| Crystal | System | Functional | Remark | Nuclear quadrupole coupling constant C_Q of ⁶⁷Zn [MHz] |
|---|---|---|---|---|
| amorphous phase of InGaZnO4 (3 K/ps quench) | Zn atom (bonded to 4 O; to 5 O without the defect; 3.64 Å from the defect) at interstitial H (charge -1; as a hydroxyl; nearest metals Ga at 2.6 Å, Ga at 2.6 Å, Zn at 3.1 Å, Zn at 3.1 Å and Zn at 3.2 Å) | LAK on r2SCAN geometries | such values missed their lab check; a learned potential made the glass; metals trap two of the electrons, and in HSE06 such forms are almost never as stable as charge +1; includes a lasting rearrangement of the glass | 33.6 |